First-principles data

- TiSe in Pnma, neutral Ti vacancy, 32-atom cell: GFN1-xTB (tight binding) (remark: doubtful: it relaxed to a cell whose proportions differ from the given one's by over 8%) N(E) within ~0.4 eV of E_F 3.074 states/eV per atom
- Sn4S3Se3Te2 in Pm: r²SCAN (remark: doubtful: it includes the strain energy of another functional's geometry) ΔH_f -0.34 eV atom⁻¹
- FeMo2Ni2 in C2/m, No. 12: LAK (remark: not the ground state; doubtful: it includes the strain energy of another functional's geometry) enthalpy of mixing ΔH_mix from the C2/m end members Fe3Ni2 and Mo3Ni2 87.12 meV/atom
- Li2PdO2 in Immm, No. 71, (010) facet, 7.6 Å thick film: GGA-PBEsol (remark: doubtful: it includes the strain energy of another functional's geometry) surface energy 0.69 J/m^2
- barite-type KO4Cl, (001) facet, 11.2 Å thick film: GGA-PBE mean nearest-neighbor separation 1.701 Å, z_max − z_min of the slab's atomic positions 10.39 Å, minimum distance between any two atoms 1.447 Å
- La5Sb3 in P6_3/mcm, No. 193, germanium atom occupying an antimony lattice site, 1 of 12 replaced: r²SCAN N(E) within ~0.4 eV of E_F 0.950 states/eV per atom
- FeNi in R-3m, (11-20) surface, 6.3 Å film: GGA-PBE mean nearest-neighbor separation 2.435 Å, z_max − z_min of the slab's atomic positions 4.950 Å, minimum distance between any two atoms 2.386 Å
- MnZn in Pm-3m, No. 221, (110) facet, 17.0 Å thick film: GGA-PBE (remark: not the ground state; doubtful) near-E_F spin polarization -44.49 %